r2SCAN+rVV10 predicts that Li2Rh3Sn [P-3m1] has a rigidity modulus of 58 GPa and an E-modulus of 153 GPa.
r2SCAN+rVV10 gives Tl6Ti2O7 [R-3] a mean atomic volume of 18.3 Å³/atom.